Simulation summary

r2SCAN-D4//ωB97X-D3(BJ) predicts that the gas-phase dissociative electron attachment e⁻ + Se(OMe)2 → Se(OMe)⁻ + OCH3 (remark: not checked against measurements) has a 0 K thermochemical limit for the reaction of 0.48 eV.

PBE0-D3(BJ)//ωB97X-D3(BJ) gives the appearance of F⁺ from gaseous MoF4(NH2) under electron impact (co-products: MoF3(NH2) + 2 e⁻) (remark: not checked against measurements) a 0 K thermochemical limit for the reaction of 21.95 eV.

ωB97M-V//ωB97X-D3(BJ) predicts that the gas-phase ion-pair formation e⁻ + Nb(NEt2)3 → Nb(NEt2)2⁻ + NEt2⁺ (rearranged) + e⁻ (remark: not checked against measurements) has a 0 K thermochemical limit for the reaction of 8.08 eV.

r2SCAN-D4//ωB97X-D3(BJ) predicts that O⁻ production by DEA to gas-phase ReOF with ReF as the neutral fragment (remark: not checked against measurements; a ground state's spin is unsure) has a 0 K thermochemical limit for the reaction of 5.67 eV.

r2SCAN-D4//ωB97X-D3(BJ) predicts that gas-phase negative ion formation via e⁻ + MoFCl3 → MoFCl2⁻ + Cl (remark: not checked against measurements) has a 0 K thermochemical limit for the reaction of 1.63 eV.

B2GP-PLYP-D3(BJ)//ωB97X-D3(BJ) predicts that the gas-phase dissociative ionization e⁻ + ScHEt2 → ScHEt⁺ + C2H5 + 2 e⁻ (remark: not checked against measurements) has a 0 K thermochemical limit for the reaction of 8.76 eV.

ωB97M-V//ωB97X-D3(BJ) gives the gas-phase reaction e + Rh(SiH3)(CO)3 → SiH3⁺ + Rh(CO)3 + 2e (remark: not checked against measurements) a 0 K thermochemical limit for the reaction of 10.89 eV.

B2GP-PLYP-D3(BJ)//ωB97X-D3(BJ) predicts that the gas-phase dissociative electron attachment e⁻ + InHMeCl → InMeCl⁻ + H (remark: not checked against measurements) has a 0 K thermochemical limit for the reaction of 0.68 eV.

B2GP-PLYP-D3(BJ)//ωB97X-D3(BJ) gives the gas-phase dissociative electron attachment e⁻ + SbMe2(NCO) → SbMe(NCO)⁻ + CH3 (remark: not checked against measurements) a 0 K thermochemical limit for the reaction of 0.99 eV.

PBE0-D3(BJ)//ωB97X-D3(BJ) gives the gas-phase dissociative electron attachment e⁻ + Mg(NMe2)(OH) → Mg(OH) + NMe2⁻ (remark: not checked against measurements) a 0 K thermochemical limit for the reaction of 2.23 eV.

PBE0-D3(BJ)//ωB97X-D3(BJ) gives the gas-phase ion-pair formation e⁻ + B(OH)3 → B(OH)2⁺ + OH⁻ + e⁻ (remark: not checked against measurements) a 0 K thermochemical limit for the reaction of 11.39 eV.

B2GP-PLYP-D3(BJ)//ωB97X-D3(BJ) predicts that H⁻ production by DEA to gas-phase CH2OH with HCHO as the neutral fragment (parent molecule: hydroxymethyl radical) (remark: not checked against measurements) has a 0 K thermochemical limit for the reaction of 0.69 eV.

ωB97M-V//ωB97X-D3(BJ) gives electron-impact ion-pair formation from gas-phase CF2BrI giving CFBrI⁺ and F⁻ (remark: not checked against measurements) a 0 K thermochemical limit for the reaction of 9.28 eV.

CCSD(T)//ωB97X-D3(BJ) predicts that the gas-phase dissociative electron attachment e⁻ + Y(MeCp) → Y + MeCp⁻ (remark: not checked against measurements; a ground state's spin is unsure; an atom's spin-orbit lowering may be too small) has a 0 K thermochemical limit for the reaction of 2.55 eV.

PBE0-D3(BJ)//ωB97X-D3(BJ) gives the gas-phase dissociative electron attachment e⁻ + ZrEtCl → ZrEt⁻ + Cl (remark: not checked against measurements; a ground state's spin is unsure) a 0 K thermochemical limit for the reaction of 4.74 eV.

CCSD(T)//ωB97X-D3(BJ) predicts that the gas-phase electron-impact dissociative ionization BaCl + e⁻ → Cl⁺ + Ba + 2e⁻ (remark: not checked against measurements) has a 0 K thermochemical limit for the reaction of 17.43 eV.

ωB97M-V//ωB97X-D3(BJ) gives the gas-phase dissociative ionization e⁻ + GaMe2(vinyl) → GaMe2⁺ + C2H3 + 2 e⁻ (remark: not checked against measurements) a 0 K thermochemical limit for the reaction of 9.50 eV.

B2GP-PLYP-D3(BJ)//ωB97X-D3(BJ) predicts that the gas-phase dissociative ionization e⁻ + Si(O)HMe → Si(O)H⁺ (rearranged) + CH3 + 2 e⁻ (remark: not checked against measurements) has a 0 K thermochemical limit for the reaction of 9.82 eV.

ωB97M-V//ωB97X-D3(BJ) predicts that the gas-phase dissociative ionization e⁻ + Si(CF3)Cl2 → SiCl2⁺ + CF3 + 2 e⁻ (remark: not checked against measurements) has a 0 K thermochemical limit for the reaction of 11.24 eV.

ωB97M-V//ωB97X-D3(BJ) gives the gas-phase ion-pair formation e⁻ + AlCpCl2 → AlCl2⁻ + Cp⁺ + e⁻ (remark: not checked against measurements) a 0 K thermochemical limit for the reaction of 9.41 eV.

B2GP-PLYP-D3(BJ)//ωB97X-D3(BJ) predicts that the gas-phase ion-pair formation e⁻ + TaCl4(OPh) → TaCl3(OPh)⁺ + Cl⁻ + e⁻ (remark: not checked against measurements) has a 0 K thermochemical limit for the reaction of 6.78 eV.

PBE0-D3(BJ)//ωB97X-D3(BJ) predicts that the gas-phase ion-pair formation e⁻ + Te(NMe2)(OH) → Te(OH)⁻ + NMe2⁺ + e⁻ (remark: not checked against measurements; a ground state's spin is unsure; the ion is taken intact, though it has a lower isomer) has a 0 K thermochemical limit for the reaction of 8.84 eV.

B2GP-PLYP-D3(BJ)//ωB97X-D3(BJ) gives the gas-phase electron-impact dissociative ionization e + ZnCl2(AsH3) → ZnCl(AsH3)⁺ + Cl + 2e (remark: not checked against measurements) a 0 K thermochemical limit for the reaction of 10.67 eV.

B2GP-PLYP-D3(BJ)//ωB97X-D3(BJ) predicts that the gas-phase dissociative ionization e⁻ + ZnHPh → ZnH⁺ + Ph + 2 e⁻ (remark: not checked against measurements) has a 0 K thermochemical limit for the reaction of 11.45 eV.

PBE0-D3(BJ)//ωB97X-D3(BJ) gives the appearance of H⁺ from gaseous IrH(PF3)2 under electron impact (co-products: Ir(PF3)2 + 2 e⁻) (remark: not checked against measurements) a 0 K thermochemical limit for the reaction of 16.78 eV.

PBE0-D3(BJ)//ωB97X-D3(BJ) predicts that the gas-phase dissociative ionization e⁻ + nBuNH2 → CH3CH2CH2CHNH2 + H⁺ + 2 e⁻ (parent molecule: butylamine) has a 0 K thermochemical limit for the reaction of 17.35 eV.

ωB97M-V//ωB97X-D3(BJ) gives the gas-phase dissociative electron attachment e⁻ + GeH2(NMe2) → GeH(NMe2)⁻ + H (remark: not checked against measurements) a 0 K thermochemical limit for the reaction of 1.41 eV.

ωB97M-V//ωB97X-D3(BJ) predicts that the gas-phase dissociative electron attachment e⁻ + MoF4(NH2) → MoF4 + NH2⁻ (remark: not checked against measurements) has a 0 K thermochemical limit for the reaction of 2.26 eV.

r2SCAN-D4//ωB97X-D3(BJ) gives the gas-phase dissociative electron attachment e⁻ + HfF(NMe2)2 → HfF(NMe2) + NMe2⁻ (remark: not checked against measurements) a 0 K thermochemical limit for the reaction of 3.69 eV.

PBE0-D3(BJ)//ωB97X-D3(BJ) predicts that the gas-phase dissociative electron attachment e⁻ + Fe(CO)4(SMe2) → Fe(CO)4⁻ + Me2S (remark: not checked against measurements; the double hybrid and the other functionals disagree) has a 0 K thermochemical limit for the reaction of -1.00 eV.

r2SCAN-D4//ωB97X-D3(BJ) predicts that the appearance of H⁺ from gaseous SbHCl2 under electron impact (co-products: SbCl2 + 2 e⁻) (remark: not checked against measurements) has a 0 K thermochemical limit for the reaction of 16.12 eV.

ωB97M-V//ωB97X-D3(BJ) predicts that the electron-impact fragmentation of FeI(CO)4 gas into the anion FeI(CO)3⁻ and the cation CO⁺ (remark: not checked against measurements; the double hybrid and the other functionals disagree; a ground state's spin is unsure) has a 0 K thermochemical limit for the reaction of 12.57 eV.